DFT results

gaseous Ni(tmeda)(acac)2, from the crystal with space group Pc, 2 formula units per primitive cell by rev-vdW-DF2 -> lowest harmonic frequency 27 1/cm